Simulation summary

crystal; case; functional; remark; negative-ion vertical detachment energy (ion made up of loosely held fragments) [eV]
gaseous Fe(CO)4(NMe3); name: tetracarbonyl(trimethylamine)iron; ωB97M-V//ωB97X-D3(BJ); not checked against measurements; 2.76